compound & space group & case & method & mean electron effective mass [electron masses] \\
\hline
θ-Al$_2$O$_3$ & C2/m & under biaxial strain of +2% in the (001) plane & revPBE+D3(BJ) & 0.37 \\